First-principles data

Formula	Case	Theory	Remark	Result
interstitial H near the interface of amorphous Al2O3 on bixbyite In2O3(001)	1.3 Å into the bixbyite In2O3 from interface 2, bonded to 1 O at charge +1, bonded to 1 In at charge -1	HISS	one site in one model; shallow levels aren't counted	charge state stable throughout the bixbyite In2O3 bandgap 1 e
clean GaP(110)	etch step COF2(g) → COF (on 1 P) + F (on 1 Ga) (COF2 breaking its C-F bond), 1.25 nm² slab cell	r²SCAN+rVV10	not checked against measurements	reaction energy from the separated reactants to the product -1.29 eV
hydroxylated (001) surface of monoclinic ZrO2 with 7.5 bridging OH groups per nm²	band of the O-H stretch of OH bonded to two Zr (3 modes per cell) at the reacting site before the step O-H* + MoO2Cl2 → O-MoO2Cl* + HCl, 1.1 nm² per periodic cell	DFT-PBEsol	not checked against measurements	IR intensity per cell with the field normal to the surface 30 km/mol
bare Mo(110)	surface Mo atom (bonded to 10 Mo, and to 2 C of the adsorbate; level with the adsorbate-free surface's top heavy atom; one of 2 alike) beside intact adsorbed HfCp(NMe2)3, coverage 0.89 per nm²	RPBE ΔSCF on r²SCAN+rVV10 geometries	its lab check passed, but had no case like this; partly dissociated, with a bond stretched by over 18%	Mo 3d5/2 binding energy (referenced to the Fermi level, calibrated to one measured line) 227.60 eV; Mo 3d5/2 binding energy shift relative to the substrate peak -0.29 eV